Simulation summary

In3PSb2 (space group P3m1)
functional: DFT (PBEsol)
heat of formation: -0.06 eV per atom

Cu2MgSiS3Te (space group Cm)
functional: DFT (r2SCAN)
heat of formation: -0.70 eV per atom

Li2ClBr (space group P-4m2), at 0.5 GPa
functional: hybrid DFT (HSE06)
computed band gap: 6.37 eV

CoPS (space group Pmn21), +2% uniaxial strain along [100], other dimensions held
functional: DFT (LDA)
strain energy Es: 5.128 meV/atom
uniaxial stress (tension positive): 6.301 GPa

BaLaBS4 (space group C2/m)
functional: DFT (PBEsol)
effective mass of electrons: 0.79 mₑ

Ra3SrSe4 (space group Cmmm), on the lattice of Ra3SrS4
functional: DD-RSH-CAM
computed band gap: 3.38 eV

SnZrBr6 (space group R-3)
functional: HSEsol
lowest q = 0 optical phonon frequency ν_opt (minus sign if imaginary): 35.61 cm^-1

MnPtF6 (space group R-3), +2% uniaxial strain along [11-20]
functional: DFT (PBEsol)
frequency of the highest optical mode at Γ in the computed cell: 545.5 cm^-1
maximum local spin moment: 3.906 μ_B
strain energy Es: 0.465 meV/atom
uniaxial stress (tension positive): 0.526 GPa

Cs2SnCl4Br2 (space group C2/m)
functional: DFT (r2SCAN)
lowest q = 0 optical phonon frequency ν_opt (minus sign if imaginary): 34.46 cm^-1
orientationally averaged electronic relative permittivity εr,∞: 2.921
direction-averaged n(0): 1.709

TaNbW10 (space group P-1)
functional: rVV10
remark: doubtful: it includes the strain energy of another functional's geometry
heat of formation: -0.03 eV per atom

Hg2Zn3Se4Te (space group R3m), at 4 GPa
functional: DFT (PBEsol)
V/N: 24.4 Å3/atom

HfZr2SSe5 (space group Cm)
functional: rev-vdW-DF2
V/N: 24.8 Å3/atom

Y2O2Te (yttrium oxytelluride) (space group I4/mmm)
functional: DFT (PBEsol)
c33: 132.4 GPa
c44: 24.75 GPa
Hill-averaged Poisson ratio: 0.282
longitudinal acoustic velocity (polycrystalline average): 4.912 km/s
transverse acoustic velocity vT in polycrystalline form: 2.708 km/s
Debye temperature from elastic constants: 339.1 K

Mg3BN3 (magnesium boron nitride) (space group P4/mmm), at 4 GPa
functional: DFT (PBEsol)
lowest q = 0 optical phonon frequency ν_opt (minus sign if imaginary): 144.1 cm^-1
directionally averaged lattice thermal conductivity κL at 300 K: 21.03 W m-1 K-1
κL perpendicular to c at 300 K: 24.59 W m-1 K-1
lattice contribution to the c-axis thermal conductivity at 300 K: 13.92 W m-1 K-1
Tr(κL)/3 at 300 K with zero isotopic mass variance: 21.81 W m-1 K-1

SrSWO6 (space group P3)
functional: hybrid DFT (HSE06)
effective mass of electrons: 1.36 mₑ

Al4NAs2Sb (space group I-4)
functional: DFT (LDA)
V/N: 19.6 Å3/atom

Ca2AgGa (space group Fm-3m)
functional: HSE12s
remark: without LO-TO splitting
highest optical phonon frequency at Γ: 190 cm^-1

Ga2Al2N3P (space group P3m1), -0.8% biaxial strain in the (0001) plane
functional: DFT (r2SCAN)
DOS within ~0.2 eV of EF: 0.043 states/eV per atom
strain energy Es: 1.760 meV/atom
avg. in-plane stress (+ = tension): -2.695 GPa

LiYAuAl (space group F-43m)
functional: RPA@r2SCAN
heat of formation: -0.64 eV per atom

HfMoCN (space group P31m)
functional: r2SCAN+SOC
remark: doubtful: it includes the strain energy of another functional's geometry
heat of formation: -0.66 eV per atom

SrSe (strontium selenide) (space group P6_3/mmc)
functional: PET-OMAD-S (machine-learned potential)
isotropic shear modulus μ (Hill approximation): 26.84 GPa
E_VRH: 66.79 GPa
c11: 73.14 GPa
c12: 29.56 GPa
c13: 22.27 GPa
c33: 99.03 GPa

Sr3SSe2 (space group P-3m1)
functional: DFT (r2SCAN)
remark: without LO-TO splitting
highest optical phonon frequency at Γ: 235 cm^-1

AgCuAl (space group Cc)
functional: PET-OMat-S (machine-learned potential)
remark: without LO-TO splitting
highest optical phonon frequency at Γ: 301 cm^-1

RbInO2 (space group R-3m)
functional: DFT (r2SCAN)
remark: without LO-TO splitting
highest optical phonon frequency at Γ: 480 cm^-1